Simulation summary

Ru2ZnO6 (space group P42/mnm), (100) surface, 9.1 Å film
functional: r²SCAN
density of states within about 0.2 eV of the Fermi energy: 0.554 states/eV per atom

PbHgSSe (space group #156), Ag on the Pb site, 1 of 9 replaced
functional: BLYP
theoretical largest gap near EF: 0.844 eV
theoretical electronic gap between occupied and empty levels: 0.000 eV

(100)-oriented ScRhCu2 surface (space group #139), 7.3-Å-thick slab
functional: HSEsol
remark: doubtful: it includes the strain energy of another functional's geometry
surface energy σ: 1.96 J/m^2

MoRu2Al, (110) film, thickness of about 8 Å, with substitution of the outermost Ru by Pt
functional: HSE
density of states within about 0.2 eV of the Fermi energy: 0.440 states/eV per atom

Sr3La4O9 (space group R3)
functional: GGA-PBEsol
formation energy: -3.15 eV/atom

(001)-oriented K2MgH4 surface (space group #139), 6.7-Å-thick slab
functional: PBEsol+D3
theoretical lowest direct bandgap: 2.916 eV

Ti4Rh3 (space group #148), neutral C interstitial, Rh-rich case, periodic cell with 28 atoms
functional: r2SCAN-L
remark: doubtful: it includes the strain energy of another functional's geometry
formation energy: -0.20 eV

(100)-oriented KAgSe surface (space group #129), 13.3-Å-thick slab
functional: HSE
surface energy σ: 0.33 J/m^2

scheelite strontium tungsten oxide, Sc on the W site, 1 of 10 replaced
functional: r²SCAN
net spin magnetization integrated over the cell: 3 Bohr magnetons
largest atomic spin magnetic moment: 0.836 Bohr magnetons

La2Pd6B (space group #166)
functional: GGA-PBEsol
formation energy: -0.75 eV/atom

(001)-oriented tellurium surface (space group #221), 9.5-Å-thick slab
functional: r²SCAN
mean distance to the closest neighbouring atom: 3.033 angstrom
film thickness (nucleus to nucleus): 6.066 angstrom
shortest interatomic distance: 3.033 angstrom

ordered W0.4Mo0.6S1.8Se0.2, neutral missing S atom (site 8 of 9) in a sheet, calculated in a cell of 30 atoms
functional: HSE
theoretical largest gap near EF: 1.426 eV
theoretical electronic gap between occupied and empty levels: 1.426 eV